First-principles data

Within DFT (PBEsol), Mn5Te4 (I4/m) (spins ferromagnetic) (remark: doubtful: it relaxed to a cell whose proportions differ from the given one's by over 8%) is found to have a ΔEf of -0.04 eV/atom.

SrAlGeH (P3m1) (+2% (10-10) biaxial strain) was studied in r2SCAN meta-GGA, where its electron effective mass m* equals 0.25 m_0.

Within DFT (PBEsol), MnPd5 (Amm2) (-1.5% uniaxial strain parallel to [100]) is found to have a largest Pd–ligand distance in the first coordination shell of 2.761 Å and a strain averaged over the two transverse directions of 0.526 %.

Mg3In2Pb3 (Immm) was studied in WC, where its DOS within ~0.2 eV of EF equals 0.429 states/eV per atom.

Ca2PtRhSi2 (P21/m) (-0.75% (001) biaxial strain) was studied in DFT (PBEsol), where its volume equals 19.1 Å³ per atom.

SiTe2 (Pa-3) (+1.6% uniaxial strain along [111]) was studied in optB86b-vdW, where its DOS within ~0.4 eV of EF equals 0.602 states/eV per atom.

TeSe3O (P1) (+3% uniaxial strain parallel to [010]) was studied in DFT (PBEsol) (remark: doubtful), where its directionally averaged hole effective mass (harmonic mean) equals 0.745 m_0.

Within r2SCAN meta-GGA, GeSeO (P31) is found to have a stiffness matrix element C13 of 25.99 GPa, a stiffness matrix element C33 of 78.96 GPa, a stiffness matrix element C44 of 28.71 GPa, a Poisson's ratio (Hill) of 0.262, an aggregate compressional wave velocity VP of 3.806 km s⁻¹ and a polycrystalline transverse sound velocity of 2.162 km s⁻¹.